{"compound": "Hf-Mn-Fe compound Hf5MnFe4", "space_group": "P4/mmm", "system": "(110) surface, d_slab = 4.4 Å", "method": "HSE06 hybrid DFT", "remark": "doubtful: it includes the strain energy of another functional's geometry", "surface energy σ [J m⁻²]": 1.59}
{"compound": "MgPt2Si2 (magnesium platinum silicide)", "space_group": "C2/m", "system": "(010) surface, d_slab = 13.7 Å", "method": "WC", "electron work function [eV]": 4.50}